Calculations on a sheet of In3GaTe4 (-1.5% biaxial strain in its plane) with PBE yield an E(ε) − E(0) of 3.849 meV/atom and an average in-plane stress (tensile positive) of -0.900 N/m.
Calculations on alpha-LiAlO2 (R-3m) (biaxially strained by -2.4% in the (0001) plane) with PBEsol+D3 yield an E(ε) − E(0) of 15.12 meV/atom and an average of the two in-plane principal stresses (tension taken as positive) of -13.36 GPa.
Calculations on Cs4MgAs2Cl12 (R-3m) (biaxially strained by +1% in the (10-10) plane) with MACE-MPA-0 (machine-learned potential) yield an E(ε) − E(0) of 0.521 meV/atom and an average of the two in-plane principal stresses (tension taken as positive) of 0.256 GPa.
With SevenNet-l3i5 (machine-learned potential), we obtain for Li2BiAsF12 (P-1) (+1% uniaxial strain along [001], other dimensions held) an E(ε) − E(0) of 0.120 meV/atom and a longitudinal stress in uniaxial tension (+) or compression (−) of 0.274 GPa.
Calculations on Ruddlesden-Popper Sr2SnO4 (I4/mmm) (under biaxial strain of +1% in the (001) plane, other dimensions fixed) with rigid-ion Morse (force field) yield an E(ε) − E(0) of 2.448 meV/atom and an average of the two in-plane principal stresses (tension taken as positive) of 2.534 GPa.
With PET-MAD-S 1.6 (machine-learned potential), we obtain for YBi2 (Cmce) (+1.8% shear strain between [001] and [100]) an E(ε) − E(0) of 0.504 meV/atom and a shear stress τ of 0.294 GPa.
Calculations on SiGe (R-3m) (biaxially strained by -1.5% in the (11-20) plane) with MACE-MPA-0 (machine-learned potential) yield an E(ε) − E(0) of 4.980 meV/atom and an average of the two in-plane principal stresses (tension taken as positive) of -2.486 GPa.
Calculations on SnGeSi (Imm2) (+3% strain along [100], no Poisson relaxation) with PBEsol yield an E(ε) − E(0) of 7.222 meV/atom and a longitudinal stress in uniaxial tension (+) or compression (−) of 3.105 GPa.
Calculations on Ba2SrTi3O9 (P3m1) (+2% strain along [1-100], no Poisson relaxation) with PBE yield an E(ε) − E(0) of 3.317 meV/atom and a longitudinal stress in uniaxial tension (+) or compression (−) of 4.277 GPa.
Calculations on SnGe6Si (Cm) (biaxially strained by +1.5% in the (001) plane) with PET-OMAD-S (machine-learned potential) yield an E(ε) − E(0) of 3.721 meV/atom and an average of the two in-plane principal stresses (tension taken as positive) of 1.648 GPa.
Calculations on La5YO9 (P3m1) (+2.25% shear strain between [0001] and [1-100]) with SevenNet-0 (machine-learned potential) yield an E(ε) − E(0) of 1.256 meV/atom and a shear stress τ of 1.111 GPa.
With PBEsol+D3(BJ)-ATM, we obtain for ZrGeO4 (I-4m2) (under biaxial strain of +4.5% in the (110) plane, other dimensions fixed) an E(ε) − E(0) of 56.80 meV/atom and an average of the two in-plane principal stresses (tension taken as positive) of 15.01 GPa.